DFT results

PBEsol gives Ni3AuSn2 (P3m1) (remark: doubtful) an energy relative to the P6/mmm order with 67% unlike pairs of -27.01 meV/atom.